Computed values

At the r2SCAN meta-GGA level, LiIn5Se8 [F-43m] (remark: doubtful: the gap is so narrow that the bands may be inverted) shows an electron effective mass m* of 0.07 m0.

At the DFT-LDA level, Pb2AlNbO6 [P4/mmm] (+0.5% equibiaxial strain in (001)) (remark: doubtful) shows an electron effective mass m* of 0.40 m0.

According to GGA-PBE, Pb2ZrHfO6 [P4mm] has an electron effective mass m* of 0.33 m0.

At the rev-vdW-DF2 level, 1T-HfSe2 [P-3m1] (+2.4% shear strain between [11-20] and [0001]) (remark: doubtful) shows an electron effective mass m* of 0.44 m0.

At the r2SCAN+D3(BJ) level, CsKGe2Br6 [Pm] (under uniaxial strain of -3% in the [100] direction, other dimensions fixed) shows an electron effective mass m* of 0.53 m0.

According to rev-vdW-DF2, K2TaNbO6 [R3m] (-2.25% biaxial (0001) strain at constant perpendicular cell length) has an electron effective mass m* of 0.39 m0.

At the GGA-PBEsol level, Sr2YTaF12 [C222] (remark: doubtful) shows an electron effective mass m* of 8.24 m0.

At the AM05 level, Na3VAs2Cl2 [Fmm2] (at a pressure of 0.5 GPa) (remark: doubtful) shows an electron effective mass m* of 2.44 m0.

At the GGA-PBE level, InAlO3 [Cm] (under uniaxial strain of -2.25% in the [001] direction, other dimensions fixed) shows an electron effective mass m* of 0.27 m0.

At the AM05 level, Zn2HfSnO6 [R3] (+4.5% [0001]/[11-20] shear strain) shows an electron effective mass m* of 0.28 m0.

According to GGA-PBE, Al4B3P7 [Cm] (-0.5% equibiaxial strain in (001)) (remark: doubtful) has an electron effective mass m* of 0.42 m0.

According to r2SCAN+D3(BJ), RbBSe3 [P21/c] (-0.8% equibiaxial strain in (100)) has an electron effective mass m* of 1.02 m0.